hydroxylated α-Al2O3(0001), with 15.3 bridging OH per nm², after replacing 10.2 OH per nm² by F, removal of one surface atom as AlF3(g), 1.37 nm² cell; r2SCAN+rVV10 (remark: not checked against measurements; an upper bound); E_removal (easiest site found, any ligands from the surface): 4.81 eV
fluorinated monoclinic ZrO₂ (001) surface with 7.5 F in bridging sites per nm², after 5.6 HF per nm² adsorbed, removal of one surface atom as H2O(g), 1.07 nm² cell; RPBE//r2SCAN+rVV10 (remark: not checked against measurements; a rebuilt layer, which a real surface needn't reach; an upper bound); E_removal (easiest site found, any ligands from the surface): 0.17 eV
Al(100) + 12.6 F/nm² (adsorbed on the bare surface), removal of one surface atom as AlF(g), 1.27 nm² cell; r2SCAN+rVV10 (remark: not checked against measurements; a rebuilt layer, which a real surface needn't reach; an upper bound); E_removal (easiest site found, any ligands from the surface): 3.46 eV
originally adsorbate-free Si(100) with buckled dimer rows in p(2×2) order, with 3.4 HCl nm⁻² added by adsorption, removal of one surface atom as SiCl(g), 1.18 nm² cell; rev-vdW-DF2//r2SCAN+rVV10 (remark: not checked against measurements; an upper bound); E_removal (easiest site found, any ligands from the surface): 5.83 eV
Si₀.₅Ge₀.₅(100)-(2×1):H surface (one H on each dimer atom) with 0.8 O per nm² then adsorbed, removal of one surface atom as GeO(g), 1.23 nm² cell; r2SCAN+rVV10 (remark: not checked against measurements; a rebuilt layer, which a real surface needn't reach; an upper bound; one random arrangement of the alloy); E_removal (easiest site found, any ligands from the surface): 4.77 eV
AlN(10-10), with one F on each top Al and one H on each top N, after adsorbing 6.5 HF per nm², removal of one surface atom as AlF3(g), 0.93 nm² cell; r2SCAN+rVV10 (remark: not checked against measurements; a rebuilt layer, which a real surface needn't reach; an upper bound); E_removal (easiest site found, any ligands from the surface): 3.31 eV
initially bare MgO(100) surface at HF coverage of 5.7 nm⁻², removal of one surface atom as MgF2(g), 1.41 nm² cell; rev-vdW-DF2//r2SCAN+rVV10 (remark: not checked against measurements; a rebuilt layer, which a real surface needn't reach; an upper bound); E_removal (easiest site found, any ligands from the surface): 5.82 eV
O-covered TiN(100) at a coverage of 8.4 O atoms/nm², starting from the clean surface, removal of one surface atom as TiO2(g), 0.71 nm² cell; r2SCAN+rVV10 (remark: not checked against measurements; a rebuilt layer, which a real surface needn't reach; an upper bound; the slab may be too thin); E_removal (easiest site found, any ligands from the surface): 7.91 eV
initially clean rutile TiO₂(110) with 5.2 adsorbed HBr molecules per nm², removal of one surface atom as H2O(g), 1.15 nm² cell; HSE06//r2SCAN+rVV10 (remark: not checked against measurements; an upper bound; its electronic state is in doubt; sensitive to the slab's thickness); E_removal (easiest site found, any ligands from the surface): 1.42 eV
Pt(111) + 7.5 Br/nm² (adsorbed on the bare surface), removal of one surface atom as PtBr2(g), 0.80 nm² cell; rev-vdW-DF2//r2SCAN+rVV10 (remark: not checked against measurements; a rebuilt layer, which a real surface needn't reach; an upper bound); E_removal (easiest site found, any ligands from the surface): 3.34 eV
HCl/hydroxylated m-HfO₂(001), θ(HCl) = 7.6 nm⁻², bridging OH before adsorption 7.6 nm⁻², removal of one surface atom as HfCl4(g), 1.05 nm² cell; HSE06//r2SCAN+rVV10 (remark: not checked against measurements; an upper bound); E_removal (easiest site found, any ligands from the surface): 2.47 eV
Ru(0001) + 4.0 H/nm² (adsorbed on the bare surface), removal of one surface atom as Ru(g), 0.76 nm² cell; rev-vdW-DF2//r2SCAN+rVV10 (remark: not checked against measurements; an upper bound); E_removal (easiest site found, any ligands from the surface): 8.82 eV
hydroxylated wurtzite ZnO(0001), with 5.6 bridging OH per nm², after replacing 3.7 OH per nm² by Br, removal of one surface atom as ZnBr2(g), 1.08 nm² cell; r2SCAN+rVV10 (remark: not checked against measurements; an upper bound; the polar slab has an unscreened field); E_removal (easiest site found, any ligands from the surface): 4.25 eV
initially clean a-InGaZnO₄ after O → 2 F exchange at 6.0 O sites per nm², removal of one surface atom as GaF3(g), 1.16 nm² cell; RPBE//r2SCAN+rVV10 (remark: not checked against measurements; an upper bound; one patch of a glass that a learned potential made); E_removal (easiest site found, any ligands from the surface): 2.25 eV
Cu(111) + 9.1 H/nm² (adsorbed on the bare surface), removal of one surface atom as Cu(g), 0.66 nm² cell; r2SCAN+rVV10 (remark: not checked against measurements; an upper bound); E_removal (easiest site found, any ligands from the surface): 5.21 eV
surface-hydroxylated bixbyite In₂O₃(111) (3.4 × 10¹⁴ bridging OH/cm²) after HCl uptake of 0.6 × 10¹⁴ cm⁻², removal of one surface atom as H2O(g), 1.78 nm² cell; r2SCAN+rVV10 (remark: not checked against measurements; a rebuilt layer, which a real surface needn't reach; an upper bound); E_removal (easiest site found, any ligands from the surface): 1.22 eV